Simulation summary

Within RPBE on rescaled r2SCAN geometries, P trapped at a vacancy of Si in CoSi2 in Fm-3m (P next to 4 Co and 6 Si) (remark: not checked against measurements) is found to have an Eb of interstitial P to the vacancy (no ZPE, Eb > 0 for attraction) of 2.96 eV and a zero-point-corrected vacancy binding energy E_bind of interstitial P (ZPE from r2SCAN, positive when binding is favorable) of 2.96 eV.